[PET-MAD-S 1.6 (machine-learned potential)] ordered ScAl0.5Ga0.5P2 (No. 123): bulk modulus K = 94 GPa
[PET-MAD-S 1.6 (machine-learned potential)] Li3SI (No. 146): bulk modulus K = 25 GPa